## AuAg2Cu2In7 (space group P2, #3), -3% biaxial strain in the (001) plane
WC results
density of states within about 0.4 eV of the Fermi level: 0.348 states/eV per atom

## Pb3HfTi2O9 (space group P4mm, #99)
HSE06 results
calculated smallest direct gap: 3.916 eV

## Ta5MoN6 (space group P-6m2, #187), -1.2% biaxial strain in the (0001) plane
PBEsol results
volume: 10.3 Å³/atom

## DyGaO3 (space group R3c)
PBE results
density: 7.897 g/cm³
mean distance to the nearest neighbour: 2.025 Å
lattice constant a: 5.469 Å
lattice constant c: 13.65 Å
mean distance from the Dy site to its 6 nearest neighbours: 2.327 Å

## SnGe (space group F-43m)
PBE results
lattice constant a: 6.220 Å
density: 5.280 g/cm³
mean distance to the nearest neighbour: 2.694 Å

## hexagonal WO3 (space group P6/mmm, #191), +3% shear strain between [11-20] and [1-100]
PBE results
remark: doubtful
hole mass (harmonic mean over directions): 1.931 m_e

## 8H-ZnS (space group P63mc, #186), +2% uniaxial strain along [0001]
HSE06@PBE results
calculated smallest direct gap: 3.219 eV
experiment: unstrained ZnS (8H, P63mc): band gap = 3.83 eV

## MgCuPCl (space group I-4m2)
PBE results
formation energy: -0.49 eV/atom

## GeBiSbSe4 (space group I-4m2, #119), at 3 GPa
PBEsol results
volume: 25.1 Å³/atom

## ordered HgTe0.5S0.5 (space group Fmmm, #69), at 4 GPa
PBE results
calculated band gap: 0.00 eV

## SnGeSiO6 (space group P2, #3)
r2SCAN+rVV10 results
remark: doubtful: it includes the strain energy of another functional's geometry
formation energy: -2.07 eV/atom

## Fe3Au (space group Pm-3m)
WC results
remark: doubtful
mean Fermi velocity: 3.352 10⁵ m/s

## ordered GeS0.5Te0.5 (space group Cm, #8), -2.25% biaxial strain in the (100) plane
PW91 results
energy relative to the unstrained cell: 7.090 meV/atom
mean in-plane stress, positive in tension: -1.987 GPa

## IrSnO4 (space group Cmmm, #65), +3% biaxial strain in the (100) plane
MACE-MPA-0 (machine-learned potential) results
volume: 12.5 Å³/atom

## defect chalcopyrite ZnGa2S4, +1% uniaxial strain along [100], other dimensions held
HSE06@PBE results
calculated smallest direct gap: 3.410 eV

## WMnZnAl9 (space group P-6m2)
PBE results
magnetic moment: 0.11 μB/atom

## MnNi3 (space group P4/mmm), +1.6% uniaxial strain along [001]
PBE results
magnetic moment: 0.00 μB/atom
experiment: unstrained Ni0.75Mn0.25 (Pm-3m): saturation moment per atom = 1.02 μB (atomically ordered)

## KLaTi2O6 (space group Amm2, #38)
PBE results
remark: without LO-TO splitting
highest zone-center phonon: 712 cm-1

## GeSb2Se2Te2 (space group R-3m, #166), at 2 GPa
PBEsol results
density of states within about 0.2 eV of the Fermi level: 0.444 states/eV per atom

## ordered Ta0.5Nb0.5As (space group Imm2, #44)
MACE-MPA-0+D3(BJ) (machine-learned potential) results
volume: 17.0 Å³/atom

## BaFe2P2I2 (space group Immm, #71), spins ferromagnetic
PBE results
calculated band gap: 0.00 eV

## half-Heusler ZrCoBi, +0.75% uniaxial strain along [110]
LDA results
calculated smallest direct gap: 1.725 eV

## KTlBr2 (space group P-3m1, #164)
GW (G0W0 from LDA) results
calculated band gap: 4.94 eV

## PdAu2 (space group Cmcm, #63)
EAM (force field) results
volume: 16.2 Å³/atom